{"formula": "(100) triclinic Cu₁₁Au₇Si₂ surface", "sg": "P1, No. 1", "xc": "r2SCAN meta-GGA", "surface energy [J/m²]": 1.29}